Calculated properties

formula & space group & case & theory & calculated bandgap [eV] \\
\hline
Hf2TiSiO8 & P2/m & at 3 GPa & SCAN0 & 4.85 \\
ZnPb3S2Te2 & #156 & - & HSE06 & 1.47 \\